Computed values

## MgAlGaHfO6 (R3, No. 146)
WC results
remark: doubtful: it includes the strain energy of another functional's geometry
formation energy: -2.8 eV per atom

## Cr2Rh5 (C2/c, No. 15)
DFT (PBEsol) results
formation energy: -0.1 eV per atom

## La2YLuO6 (R3, No. 146)
WC results
formation energy: -3.6 eV per atom

## IrSnSe4 (C2/m), sheet, 1 layer
DFT-LDA results
remark: doubtful: it includes the strain energy of another functional's geometry
formation energy: -0.2 eV per atom

## ordered Nb2Se0.25S0.75 (I4mm, No. 107)
HSE06+D3(BJ) results
formation energy: -0.8 eV per atom

## Rh3CoRu3Ti (Pmm2, No. 25)
DFT (PBEsol) results
formation energy: -0.1 eV per atom

## Sr3ZnIn (Cmcm, No. 63)
r2SCAN+D3(BJ)-ATM+SOC results
remark: doubtful: it includes the strain energy of another functional's geometry
formation energy: -0.3 eV per atom

## ZrSn4S2Se8 (Cm, No. 8), 2D sheet, 1L nanosheet
rVV10 results
formation energy: -0.4 eV per atom

## Co6BSnPb (F-43m, No. 216)
rSCAN results
remark: doubtful: it includes the strain energy of another functional's geometry
formation energy: 0.2 eV per atom

## Cu7Au (P-6m2)
BEEF-vdW results
remark: doubtful: it includes the strain energy of another functional's geometry
formation energy: 0.0 eV per atom

## Cs2SnBr4I2 (I4/mmm, No. 139)
PET-OMAD-S (machine-learned potential) results
formation energy: -1.3 eV per atom

## Y2Hf3TiRh6 (I4mm)
DFT (PBEsol) results
formation energy: -0.8 eV per atom

## ZrRu2Ge2 (I4/mmm, No. 139)
MS-PBEl results
formation energy: -0.5 eV per atom

## Fe4CoNiSn6 (Immm, No. 71)
PET-OMat-S (machine-learned potential) results
formation energy: 0.0 eV per atom

## OsRu8As6 (R-3, No. 148)
DFT (PBEsol) results
formation energy: 0.0 eV per atom

## Y2NiSi2 (C2/m, No. 12)
OFR2 results
remark: doubtful: it includes the strain energy of another functional's geometry
formation energy: -0.8 eV per atom